DFT results

r2SCAN+rVV10 predicts that a W0.5Mo0.5Se2/HfS2 van der Waals heterostructure has a binding energy between the layers of 15.63 meV/Å², a d_interlayer of 3.433 Å and an interface dipole energy of -0.05 eV.
r2SCAN+rVV10 gives a HfS2/BiClTe van der Waals heterostructure a binding energy between the layers of 12.40 meV/Å², a d_interlayer of 3.506 Å and an interface dipole energy of 0.076 eV.